DFT (r2SCAN) predicts that silicon on the germanium site in Zr3CuAl3Ge2 (P-62m, hexagonal) (1 out of 6) has a lattice constant a of 6.795 angstrom, a c-axis length of 3.818 angstrom, a ⟨d_NN⟩ (dopant site, 9-fold coordination) of 2.739 angstrom and a per-atom volume change ΔV/V_0 of -0.420 %.